First-principles data

At the the learned potential PET-MAD level, hexagonal Ir3 Si2 Sr1 (space group P6/mmm, no. 191) shows an energy above this phase of the most stable alternative polymorph from a structure search of 150 meV per atom.